Computed values

Q: What does DFT (r2SCAN) give for an O atom (bonded to 2 In and 1 Ga; 3.74 Å from the defect) at an O vacancy with one H 4.6 Å away (charge +1; as H on metal; the missing O was bonded to 1 In and 3 Zn; the metals nearest to the vacant site are Zn at 1.9 Å, Zn at 2.3 Å, In at 2.6 Å, Zn at 2.9 Å and Ga at 3.2 Å) in melt-quenched amorphous InGaZnO4 (quench rate 270 K/ps) (remark: such values missed their lab check; a learned potential made the glass; includes a lasting rearrangement of the glass)?
A: The quadrupole coupling C_Q of ¹⁷O is 4.31 MHz and the field-gradient asymmetry η is 0.57.

Q: What does r2SCAN with semicore states give for an O atom (bonded to 3 Ga at 1.85 to 1.92 Å) (the lower in coupling of 2 such) in amorphous Ga2O3 (a-Ga2O3) (defect-free, quenched sample 6) (remark: such values missed their lab check; a learned potential made the glass)?
A: The quadrupole coupling C_Q of ¹⁷O is 5.48 MHz.

Task: estimate the HSE06 on r2SCAN geometries result for an O atom (bonded to 3 In; 3.68 Å from the defect) at an O vacancy (charge +2; the missing O was bonded to 4 In; nearest metals In at 2.2 Å, In at 2.4 Å, In at 2.7 Å, In at 2.7 Å and In at 3.3 Å) in amorphous In-Ga-O with In:Ga = 3:1 (remark: such values missed their lab check; a learned potential made the glass; includes a lasting rearrangement of the glass).
Answer: quadrupole coupling C_Q of ¹⁷O 6.31 MHz

Q: What does HSE06 on r2SCAN geometries give for an O atom (bonded to 2 In and 1 Zn; 2.77 Å from the defect) at two interstitial H from a split H2 (charge 0; as one H on metal and a hydroxyl; the metals nearest to either H are Zn at 1.6 Å, Zn at 1.7 Å, In at 2.6 Å, Zn at 2.6 Å and In at 2.6 Å) in amorphous In-Zn oxide (In:Zn = 2:1) (remark: such values missed their lab check; a learned potential made the glass)?
A: The quadrupole coupling C_Q of ¹⁷O is 4.77 MHz.

Q: What does LAK on r2SCAN geometries give for an O atom (bonded to 1 In and 2 Zn; to 1 In and 3 Zn without the defect; 2.70 Å from the defect) at interstitial H (charge -1; as H on metal; nearest metals Zn at 1.6 Å, Zn at 1.7 Å, Zn at 2.8 Å, Zn at 2.8 Å and Ga at 3.0 Å) in amorphous InGaZnO_x (In/Ga/Zn molar ratio 2/1/3) (remark: such values missed their lab check; a learned potential made the glass; usually not the lowest form at this charge)?
A: The quadrupole coupling C_Q of ¹⁷O is 3.69 MHz.

Task: estimate the LAK on r2SCAN geometries result for an O atom (bonded to 3 In and 1 Ga; to 2 In and 1 Ga without the defect; 3.33 Å from the defect) at interstitial H (charge -1; as a hydroxyl; nearest metals In at 2.7 Å, In at 2.9 Å, Ga at 3.1 Å, Ga at 3.2 Å and In at 3.2 Å) in amorphous InGaZnO_x (In/Ga/Zn molar ratio 1/2/1) (remark: such values missed their lab check; a learned potential made the glass; metals trap two of the electrons, and in HSE06 such forms are almost never as stable as charge +1; includes a lasting rearrangement of the glass).
Answer: quadrupole coupling C_Q of ¹⁷O 2.34 MHz

Task: estimate the LAK on r2SCAN geometries result for an O atom (of a hydroxyl; neighbours In at 2.23 Å (which has 4 O), In at 2.28 Å (6 O), In at 2.40 Å (6 O); H at 0.978 Å; 0.98 Å from the defect) at an O vacancy holding two H (charge +2; as one H on metal and a hydroxyl; the missing O was bonded to 2 In and 1 Ga; nearest metals Ga at 1.8 Å, In at 2.1 Å, In at 2.5 Å, Ga at 2.9 Å and Zn at 3.1 Å) in amorphous InGaZnO_x (In/Ga/Zn molar ratio 2/3/1) (remark: such values missed their lab check; a learned potential made the glass).
Answer: quadrupole coupling C_Q of ¹⁷O -5.19 MHz and field-gradient asymmetry η 0.37

Task: estimate the r2SCAN with semicore states result for an O atom (bonded to 1 Ga and 3 Zn at 1.90 to 2.30 Å) (the lower in coupling of 2 such) in amorphous Ga-Zn-O with Ga:Zn = 1:2 (defect-free, quenched sample 5) (remark: such values missed their lab check; a learned potential made the glass).
Answer: quadrupole coupling C_Q of ¹⁷O 2.39 MHz

Q: What does LAK on r2SCAN geometries give for an O atom (bonded to 3 Ga and 1 Zn at 1.88 to 2.20 Å) in amorphous Ga-Zn-O with Ga:Zn = 2:1 (defect-free, quenched sample 5) (remark: such values missed their lab check; a learned potential made the glass)?
A: The quadrupole coupling C_Q of ¹⁷O is 3.32 MHz.

Task: estimate the LAK on r2SCAN geometries result for an O atom (bonded to 1 In, 1 Ga and 2 Zn; 3.15 Å from the defect) at an O vacancy (charge 0; the missing O was bonded to 2 In, 1 Ga and 1 Zn; nearest metals Zn at 1.5 Å, Ga at 1.7 Å, In at 2.2 Å, In at 2.7 Å and In at 3.2 Å) in amorphous In-Ga-Zn oxide (In:Ga:Zn = 3:2:1) (remark: such values missed their lab check; a learned potential made the glass; the sign means little, as η is near 1).
Answer: quadrupole coupling C_Q of ¹⁷O -1.39 MHz

Q: What does LAK on r2SCAN geometries give for an O atom (bonded to 1 In, 1 Ga and 1 Zn; 2.53 Å from the defect) at an O vacancy (charge +2; the missing O was bonded to 2 In and 1 Ga; nearest metals Ga at 1.7 Å, In at 2.1 Å, In at 2.3 Å, In at 3.2 Å and Ga at 3.3 Å) in amorphous InGaZnO_x (In/Ga/Zn molar ratio 3/1/1) (remark: such values missed their lab check; a learned potential made the glass)?
A: The quadrupole coupling C_Q of ¹⁷O is 4.43 MHz.

Task: estimate the DFT (r2SCAN) result for an O atom (bonded to 1 In and 3 Zn; 3.89 Å from the defect) at interstitial H (charge -1; as H on metal; nearest metals Zn at 1.7 Å, Zn at 1.7 Å, Zn at 2.9 Å, Zn at 3.1 Å and Zn at 3.2 Å) in amorphous In-Zn-O with In:Zn = 1:5 (remark: such values missed their lab check; a learned potential made the glass; usually not the lowest form at this charge).
Answer: quadrupole coupling C_Q of ¹⁷O 2.41 MHz and field-gradient asymmetry η 0.72